Simulation summary

formula  system  method  remark  dopant or impurity segregation energy, bulk Cu substitutional site as zero (negative if trapped) [eV]
Sb at the Σ9 (221)[1-10] symmetric tilt grain boundary in fcc Cu  substituting for Cu 1.6 Å from the boundary plane, one solute atom per 0.77 nm²  r²SCAN  this method missed its lab check  -0.39